DFT results

| crystal | symmetry | theory | VB1–VB2 splitting at the VBM [eV] |
|---|---|---|---|
| Pb<sub>3</sub>Al<sub>4</sub>O<sub>9</sub> | Cmm2, orthorhombic | a calculation of effective masses (r2SCAN on HSE06's structure, without spin-orbit coupling) | 0.24 |
| NaPtAsS<sub>2</sub> | P2<sub>1</sub>, monoclinic | r²SCAN | 0.00 |